According to PBEsol on HSE06 geometries, Mg on Al's site in alpha-Al2O3 (space group R-3c) (charge +1, spin 1, about C1 symmetry, nucleus: Al with 6 O at 1.82 to 1.98 Å, 1.87 Å from the atom with the most spin) has a ²⁷Al nuclear quadrupole coupling constant (NQCC) of -2.34 MHz and a spin-up minus spin-down electron count in the atom's Voronoi cell of -0.004 electrons.

According to DFT-HSE06, the point defect V_Al in wurtzite aluminium nitride (charge -2, spin 1/2, about Cs symmetry, nucleus: Al with 4 N at 1.80 to 1.93 Å, 3.76 Å from the atom with the most spin, mean of 4 alike) has a ²⁷Al nuclear quadrupole coupling constant (NQCC) of -9.38 MHz, a nuclear quadrupole coupling asymmetry η of 0.12 and a spin-up minus spin-down electron count in the atom's Voronoi cell of -0.001 electrons.